{"compound": "SnSSe", "space_group": "No. 49", "method": "rVV10", "average volume per atom [Å3/atom]": 31}
{"compound": "C6H8N10O10", "space_group": "No. 2", "system": "+0.5% biaxial strain in the (001) plane", "method": "optB88-vdW", "calculated E_gap [eV]": 2.5}
{"compound": "Hf2TiNi4Ge4", "space_group": "Immm", "system": "-0.8% uniaxial strain along [010]", "method": "DFT-PBEsol", "average volume per atom [Å3/atom]": 14}
{"compound": "Y3As2Bi", "space_group": "No. 164", "method": "PET-OMat-S (machine-learned potential)", "formation energy [eV atom⁻¹]": -1.3}